[PBE] trigonal Hf₂Nb intermetallic (P-3m1), pressure: 4 GPa: change in volume = -3.150 %
[PBEsol] YLaCo2Si2 (P4mm), at 6 GPa: change in volume = -6.265 %
[PBE] PbZnSe2 (P3m1), at 1 GPa: change in volume = -2.963 %
[PBEsol] tetragonal ordered W₀.₅Mo₀.₅O₃ (P4/mmm), pressure: 12 GPa: change in volume = -4.497 %
[PBEsol] trigonal Si₂C (P3m1), pressure: 4 GPa: change in volume = -2.840 %
[r2SCAN] hexagonal ordered W₀.₂₅Mo₀.₇₅N (P6₃mc), pressure: 2.5 GPa: change in volume = -0.684 %
[rev-vdW-DF2] hexagonal MoReTe₄ (molybdenum rhenium telluride) (P-6m2), pressure: 6 GPa: change in volume = -11.78 %
[PBE] wurtzite LiCl, pressure: 2 GPa: change in volume = -6.771 %
[PBEsol] theta-Al2Cu (I4/mcm), at 9 GPa: change in volume = -6.852 %
[r2SCAN] hexagonal ScZn₂Se₃F (P-6m2), pressure: 8 GPa: change in volume = -7.109 %
[PBEsol] trigonal KAlMo₂O₈ (potassium aluminum molybdenum oxide) (P-3m1), pressure: 3 GPa: change in volume = -6.901 %
[PBEsol] tetragonal AgCuS (silver copper sulfide) (P4/nmm), pressure: 12 GPa: change in volume = -8.888 %
[PBEsol] rhombohedral BiFeO₃ (bismuth iron oxide) (R3m), pressure: 4 GPa: change in volume = -3.921 %
[PBEsol] tetragonal PbZn₄Se₅ (lead zinc selenide) (I4/mmm), pressure: 2 GPa: change in volume = -2.689 %
[LDA] trigonal PbCdTe₂ (lead cadmium telluride) (P3m1), pressure: 2 GPa: change in volume = -5.313 %
[PBE+D3(BJ)] trigonal ordered NbWS₀.₅Se₃.₅ (P3m1), pressure: 2 GPa: change in volume = -3.484 %
[r2SCAN] hexagonal Co₄C₂AsCl (P-6m2), pressure: 4 GPa: change in volume = -1.986 %
[PBE] w-BN (P6₃mc), pressure: 8 GPa: change in volume = -2.050 %
[PBEsol] tetragonal GeSb₂Se₄ (I-4m2), pressure: 3 GPa: change in volume = -4.560 %
[r2SCAN] trigonal Al₂BN₃ (P3m1), pressure: 6 GPa: change in volume = -2.371 %
[LDA] tetragonal La₂ScAlO₆ (lanthanum scandium aluminum oxide) (P4/mmm), pressure: 3 GPa: change in volume = -1.437 %
[PBEsol] rhombohedral ordered Sc₀.₆In₀.₄N (R-3m), pressure: 2 GPa: change in volume = -0.976 %
[LDA] wurtzite BP, pressure: 5 GPa: change in volume = -2.662 %
[PBEsol] Ca2MoFeSi2 (P-4m2), at 3 GPa: change in volume = -4.281 %
[r2SCAN] tetragonal NbZr₃O₈ (niobium zirconium oxide) (I4/mmm), pressure: 4.5 GPa: change in volume = -1.639 %
[PBE] trigonal Al₂NP (P3m1), pressure: 10 GPa: change in volume = -7.461 %
[PBEsol] hexagonal V₆As₅P (P-62m), pressure: 3 GPa: change in volume = -1.942 %
[PBEsol] tetragonal Cu₂HfVO₄ (copper hafnium vanadium oxide) (P4/mmm), pressure: 4 GPa: change in volume = -1.777 %
[rev-vdW-DF2] rhombohedral GeGa₂S₄ (R-3m), pressure: 2 GPa: change in volume = -3.982 %
[PBE] tetragonal CuInO₂ (copper indium oxide) (P4mm), pressure: 8 GPa: change in volume = -12.39 %
[PBE] rhombohedral TiWN₂ (titanium tungsten nitride) (R-3m), pressure: 3 GPa: change in volume = -0.923 %
[PBE] tetragonal TlGaBi₂ intermetallic (P4/mmm), pressure: 3 GPa: change in volume = -6.425 %